We ran HISS on V_O–N complex near the a-HfO2/a-InGaZn4O7 interface (d_int = 0.2 Å (in a-HfO2, from interface #1)) (remark: one site in one model; the defect moves or rebonds away from this site; a lower structure may be missing; not checked against measurements) and found that its binding energy (positive if bound) relative to a free N atom (Fermi level at the CBM of amorphous InGaZn4O7) is 2.78 eV.

We ran CCSD(T)//ωB97X-D3(BJ) on the gas-phase ion-pair formation e⁻ + GaMe(OEt) → GaMe⁺ + OEt⁻ + e⁻ (remark: not checked against measurements) and found that its thermochemical threshold energy at 0 K is 8.57 eV.

When a Cu adatom on Pd(111) is calculated with DFT (PBEsol) (remark: the same calculation in r2SCAN+rVV10 missed its lab check on metal adatoms), the adsorption energy from the free atom (negative if bound) is -3.313 eV.

When the reaction AlH3(NMe3) → AlH2(NMe3)* + H* (AlH3(NMe3) = trihydrido(trimethylamine)aluminium) at a full inhibitor layer of aniline (bound by aniline → C6H6N* + ½ H2; 1.9 per nm²), less one molecule per cell, on bare (0001) face of ruthenium (1.57 nm² surface unit cell, gas-phase pressure of 10 Pa) is calculated with transition-state theory on optB88-vdW//r²SCAN+rVV10 (remark: not checked against measurements; with estimated vibrations), the Arrhenius activation energy of the reaction from the adsorbed state (250 °C) is 0.17 eV, the log10 of the rate constant of the reaction from the adsorbed state in s⁻¹ (250 °C) is 11.5 and the log10 of the reaction probability per collision (250 °C) is 0.0.

We ran DFT (PBEsol) on wurtzite Al0.75Sc0.25N with 6.25% Ca on the cation sublattice compensated by V_N on 2.08% of N sites (fully relaxed, single Al33Sc12Ca3N47 SQS) and found that its static permittivity perpendicular to c (at fixed strain) is 10.37 and its static permittivity along c (at fixed strain) is 15.28.

We ran rev-vdW-DF2 on SiH2Cl(ads) on CoSi2(111) (Si-term., 6.3 CH2CHCH2/nm² preadsorbed) (surface cell area 1.12 nm²) (remark: the surface itself rearranges; the layer rearranges into a higher form than its reference, and a lower one may exist; the search may have missed a lower arrangement of the layer) and found that its net Bader charge on the adsorbate is -0.37 e, its work function change on adsorption is 0.14 eV and its highest harmonic wavenumber of the adsorbate is 2181 cm-1.

We ran r²SCAN+rVV10//rev-vdW-DF2 on the reaction Mo(EtCp)2* + O* → Mo(cyclo[C(CHCH3)CHCHCHCH])(EtCp)* + OH* on Mo(110) (remark: the same calculation in rev-vdW-DF2 missed its lab check; the barrier may be too low, as DFT didn't follow the whole path) and found that its activation barrier from the separately adsorbed reactants is 2.13 eV.

When substitutional vanadium in Si (charge -1, spin 1, about Td symmetry, nucleus: Si with 3 Si at 2.34 Å and 1 V at 2.45 Å, 2.45 Å from the atom with the most spin, mean of 4 alike) is calculated with DD-PBE0 on HSE06 geometries (remark: the isotropic part lacks core polarization), the isotropic ²⁹Si hyperfine coupling a is 42.3 MHz and the axial ²⁹Si hyperfine coupling b (A∥ = a + 2b) is 2.25 MHz.

When an O atom (bonded to 3 In and 1 Ga; 2.83 Å from the defect) at an O vacancy holding one H (charge -1; as H on metal; the missing O was bonded to 4 In; nearest metals In at 1.9 Å, In at 2.4 Å, In at 2.7 Å, In at 2.9 Å and In at 3.5 Å) in a-In–Ga–Zn–O with cation ratio In:Ga:Zn = 2:1:1 is calculated with LAK on r²SCAN geometries (remark: such values missed their lab check; a learned potential made the glass; it may ionize in a larger cell; metals trap two of the electrons, and in HSE06 such forms are almost never as stable as charge +1), the quadrupole coupling C_Q of ¹⁷O is 2.36 MHz.

When the reaction O-H* + RuO4 → O-RuO3(OH)* at a full inhibitor layer of butanoic acid (bound by nPrCOOH + OH* → C4H7O2* + H2O; 3.4 per nm²) on a-SiO2 slab with 4.1 surface OH per nm² (1.45 nm² supercell) is calculated with optB88-vdW//r²SCAN+rVV10 (remark: not checked against measurements; one patch of a glass that a learned potential made; the slab has a lower form), the reaction energy (from the separated reactants to the adsorbed products) is 1.21 eV.

When a 3-atom Ta cluster on bare TaC(100) is calculated with r²SCAN+rVV10 (remark: this method missed its lab check; reactions weren't searched for, so a lower one may exist), the energy of a form that breaks surface bonds, relative to the lowest intact form is -0.20 eV.

When an O atom (of a hydroxyl; neighbours Ga at 1.92 Å (which has 4 O), In at 2.22 Å (6 O); H at 0.975 Å; 0.97 Å from the defect) at interstitial H (charge -1; as a hydroxyl; nearest metals Ga at 2.4 Å, Zn at 2.7 Å, In at 2.7 Å, Ga at 2.9 Å and Ga at 3.0 Å) in amorphous form of InGaZnO4 is calculated with HSE06 on r²SCAN geometries (remark: such values missed their lab check; a learned potential made the glass; metals trap two of the electrons, and in HSE06 such forms are almost never as stable as charge +1; includes a lasting rearrangement of the glass; the sign means little, as η is near 1), the quadrupole coupling C_Q of ¹⁷O is -5.72 MHz and the field-gradient asymmetry η is 0.92.

When the gas-phase reaction MoO2Br2 + Si(NH2)(OSiH3)3 → MoO2(NHSi(OSiH3)3)Br + HBr (second reactant: a molecular model of an amino group on oxide; surface modeled: silicon oxynitride) is calculated with transition-state theory with Eckart tunneling on PBE0-D3(BJ)//ωB97X-D3(BJ) (remark: not checked against measurements; another of the model's groups binds in the highest saddle, which may lie too low), the log10 of the rate constant in cm³ molecule⁻¹ s⁻¹ (100 °C, high-pressure limit) is -22.8, the log10 of the rate constant in cm³ molecule⁻¹ s⁻¹ (200 °C, high-pressure limit) is -21.7, the log10 of the rate constant in cm³ molecule⁻¹ s⁻¹ (300 °C, high-pressure limit) is -20.9 and the log10 of the rate constant in cm³ molecule⁻¹ s⁻¹ (400 °C, high-pressure limit) is -20.4.

We ran RPBE//PBE0-D3(BJ) on the gas-phase reaction Al(CH3)2Cp → Al(CH2)Cp + CH4 (remark: the same calculation in ωB97M-V missed its lab check on main-group barriers) and found that its activation enthalpy at 298 K (one step) is 278.1 kJ/mol.

We ran transition-state theory on optB88-vdW//r²SCAN+rVV10 on the reaction [C5HF6O2]* + Mo(CO)6 → [C5HF6O2]Mo(CO)5* + CO at a full inhibitor layer of hexafluoroacetylacetone (enol) (bound by Hhfac → C5HO2F6* + ½ H2; 2.0 per nm²) on bare (110) face of tungsten (1.48 nm² surface unit cell, gas-phase pressure of 10 Pa) (remark: not checked against measurements; from a constrained structure, not a true saddle; the top may be a constrained point on the way into the layer; with estimated vibrations) and found that its Arrhenius activation energy of the reaction from the adsorbed state (250 °C) is 1.21 eV, its log10 of the rate constant of the reaction from the adsorbed state in s⁻¹ (250 °C) is 1.9, its log10 of the reverse rate constant in s⁻¹ (250 °C) is 8.9 and its log10 of the reaction probability per collision (250 °C) is -9.6.

We ran r²SCAN ΔSCF on r²SCAN+rVV10 geometries on an O atom (bonded to C, and to Ir of the surface) of intact adsorbed acetone on p(2×2)-O/Ir(111) (0.25 ML, fcc hollow) (surface concentration Γ = 0.98 nm⁻²) and found that its core-level O 1s binding energy (from the Fermi level, calibrated to one measured line) is 531.96 eV.

When a slab model of the tetragonal Hf0.5Zr0.5O2 (101) surface (P42/nmc, free-standing, 6 cation layers) (indexed on a 3.6 × 3.6 × 5.2 Å cell, Hf and Zr in alternate planes, bare, doped with 1 Ge for Hf per 45 Å² cell, dopants in the second cation layer) is calculated with r²SCAN on r²SCAN+rVV10 geometries (remark: not checked against measurements), the solution energy (taking up rutile GeO2 and giving off monoclinic HfO2) is 0.113 eV per Ge and the change on doping in the vacuum-level step (face near the dopants minus far face) is 0.10 eV.

When the gas-phase ion-pair dissociation e⁻ + CdCl2 → CdCl⁺ + Cl⁻ + e⁻ is calculated with PBE0-D3(BJ)//ωB97X-D3(BJ) (remark: not checked against measurements), the thermochemical threshold energy at 0 K is 8.98 eV.

When gaseous SiMe(OEt) (name: ethoxo(methyl)silicon) is calculated with B2GP-PLYP-D3(BJ)//ωB97X-D3(BJ) (remark: not checked against measurements; more diffuse functions might bind the anion more; the ion is at best metastable), the adiabatic electron affinity is 0.05 eV and the anion vertical detachment energy is 0.18 eV.

We ran one-shot HSE06 on r²SCAN+rVV10 orbitals and geometries on a free-standing (001) film of 6 cation layers cut from anatase (I41/amd) TiO2 (2×2 cell, with 1 × (3 O replaced by 2 N) on each face per 57 Å² cell) (remark: not checked against measurements; one-shot gaps come out too wide in this compound; the k-mesh can miss a band edge) and found that its electron affinity (mean of both faces) is 3.80 eV and its calculated band gap (counting any surface states) is 3.4 eV.

When the reaction Si2H6(g) → Si2H5* + H* (dissociative adsorption; Si2H5 goes to the Ge atom and H to the Ga atom) at the two atoms of one dimer (bare Ge and bare Ga) on clean (001) surface of germanium with 2×1 periodicity (2.56 nm² surface cell) is calculated with rev-vdW-DF2//r²SCAN+rVV10 (remark: r2SCAN+rVV10 missed its lab check on barriers), the activation barrier (from the adsorbed state) is 0.72 eV, the transition-state energy (relative to the separated reactants) is 0.26 eV, the reverse barrier is 1.16 eV and the overall barrier (largest rise from any state to a later one) is 0.72 eV.

When Li2PdSb (F-43m) (r2SCAN structure) is calculated with r²SCAN + Boltzmann transport with a constant mean free path (remark: not checked against measurements), the transverse orbital magnetoresistance Δρ/ρ (averaged over three axes, with field times mean free path at 100 T nm) is 0.53 %, the transverse orbital magnetoresistance Δρ/ρ (averaged over three axes, with field times mean free path at 1000 T nm) is 18 %, the longitudinal orbital magnetoresistance Δρ/ρ (averaged over three axes, with field times mean free path at 100 T nm) is 0.47 % and the longitudinal orbital magnetoresistance Δρ/ρ (averaged over three axes, with field times mean free path at 1000 T nm) is 16 %.

When the reaction Si-CH3 + H2 → Si-H + CH4 of one molecule with one Si-CH3 bond in a-SiC:H with 42 at.% H (modeled as Si40C44H60) (one representative site: d(Si–C) = 1.88 Å, attacked Si neighbors 4 C, leaving C neighbors 3 H + 1 Si, ∠Si–C–X = 109°, 112°, 113° from this bond) is calculated with r²SCAN+rVV10 (remark: this method missed its lab check on reaction energies; the glass is a bond-switching model), the reaction energy (from the free gas and the empty glass, with the by-product removed to the gas, negative if favourable) is -0.11 eV.

We ran DFT (r2SCAN) on an In atom (bonded to 5 O; 2.57 Å from the defect) at interstitial H (charge +1; as a hydroxyl; nearest metals Zn at 2.5 Å, In at 2.6 Å, Ga at 2.7 Å, In at 2.8 Å and Zn at 2.9 Å) in a-In–Ga–Zn–O with cation ratio In:Ga:Zn = 1:1:4 (remark: such values missed their lab check, which had only other elements; a learned potential made the glass) and found that its quadrupole coupling C_Q of ¹¹⁵In is -237 MHz and its field-gradient asymmetry η is 0.07.

When the reaction HexSH → SH* + C6H13* (HexSH = hexanethiol) on bare TiN(100) slab (1.16 nm² surface unit cell, gas-phase pressure of 10 Pa) is calculated with transition-state theory on rev-vdW-DF2//r²SCAN+rVV10 (remark: this method missed its lab check on sticking probabilities; crowded by its periodic images; the product can fall back, so it assumes a further step that takes 1 s; with estimated vibrations), the log10 of the net rate per site in s⁻¹, ignoring competing reactions (150 °C) is -1.2, the log10 of the net rate per site in s⁻¹, ignoring competing reactions (250 °C) is -1.4, the log10 of the net rate per site in s⁻¹, ignoring competing reactions (350 °C) is -3.0 and the log10 of the net rate per site in s⁻¹, ignoring competing reactions (450 °C) is -4.6.

When the reaction Ni(tmeda)* → Ni(CH3N(CH3)CH2CHN(CH3)CH3)* + H* on Si-terminated NiSi2(111) (tmeda: tetramethylethylenediamine) is calculated with rev-vdW-DF2, the C-H distance in the transition state (breaking bond) is 2.09 Å, the magnitude of the transition state's imaginary frequency (rigid slab) is 156 cm-1, the net Bader charge on the adsorbate in the transition state is -0.24 e and the zero-point correction to the forward barrier is -0.22 eV.

When Ta(NH3)Cl(ads) → Ta(NH2)Cl(ads) + H(ads) on ε-TaN(10-11) (N termination) is calculated with rev-vdW-DF2, the N-H distance in the transition state (breaking bond) is 1.28 Å, the magnitude of the transition state's imaginary frequency (rigid slab) is 1291 cm-1, the net Bader charge on the adsorbate in the transition state is 0.81 e and the zero-point correction to the forward barrier is -0.14 eV.

When the aqueous reaction H2O + Si(OH)3(CH2Si(OH)3) → Si(OH)3(CH3) + Si(OH)4 (undissociated molecules at 1 mol/L in pure water, no explicit solvent) is calculated with LC-ωPBE-D3(BJ)/SMD//B3LYP-D4 (remark: checked against only a few measurements), the Gibbs energy of reaction at 25 °C is -86.7 kJ/mol.

We ran transition-state theory on ωB97M(2)//PBE0-D3(BJ) on the gas-phase reaction SiMe3Cl + HF → SiMe3F + HCl (remark: not checked against measurements; the barrier from the reactants' complex may be much higher) and found that its log10 of the rate per molecule in s⁻¹ under 100 Pa of the co-reactant (200 °C) is -9.8, its log10 of the rate per molecule in s⁻¹ under 100 Pa of the co-reactant (300 °C) is -7.6 and its log10 of the rate per molecule in s⁻¹ under 100 Pa of the co-reactant (400 °C) is -6.0.

We ran BEEF-vdW on rescaled rev-vdW-DF2 geometries on Mo substituting for one Si atom at a depth of 2.5 Å in Si-terminated tetragonal WSi2(112) (remark: the same calculation in rev-vdW-DF2 missed its lab check on pure metals) and found that its substitution energy (Mo taken from solid Mo, Si returned to solid Si) is 1.79 eV and its segregation energy (from the like site 4.4 Å deep, negative if this site is favored) is -0.27 eV.

When full-Heusler Ni2HfSn (Fm-3m) (r2SCAN structure) is calculated with r²SCAN + Boltzmann transport with a constant mean free path (remark: not checked against measurements), the transverse orbital magnetoresistance Δρ/ρ (averaged over three axes, with field times mean free path at 100 T nm) is 0.62 %, the transverse orbital magnetoresistance Δρ/ρ (averaged over three axes, with field times mean free path at 1000 T nm) is 38 %, the longitudinal orbital magnetoresistance Δρ/ρ (averaged over three axes, with field times mean free path at 100 T nm) is 0.15 % and the longitudinal orbital magnetoresistance Δρ/ρ (averaged over three axes, with field times mean free path at 1000 T nm) is 2.8 %.

When one Kr atom in amorphous sp²-bonded BN (at one cell's lowest site, centred 2.76 Å from the nearest atom of the undisturbed glass, closest contact Kr to N 3.01 Å, at rest) is calculated with r²SCAN+rVV10 (remark: the glass is a bond-switching model), the harmonic wavenumber of the guest with the glass held still (highest mode) is 130 cm-1, the harmonic wavenumber of the guest with the glass held still (2nd highest mode) is 90 cm-1 and the harmonic wavenumber of the guest with the glass held still (3rd highest mode) is 70 cm-1.